Computed values

r2SCAN meta-GGA gives an O atom (bonded to 1 In, 1 Ga and 3 Zn; 3.19 Å from the defect) at an O vacancy holding one H (charge +1; as H on metal; the missing O was bonded to 1 Ga and 3 Zn; nearest metals Zn at 1.8 Å, Zn at 1.9 Å, Zn at 2.6 Å, Ga at 3.0 Å and In at 3.4 Å) in InGaZnO4 (amorphous) (remark: such values missed their lab check; a learned potential made the glass) a ¹⁷O quadrupole coupling C_Q (eQV_zz/h) of -2.76 MHz and an asymmetry parameter of the nuclear quadrupole interaction of 0.74.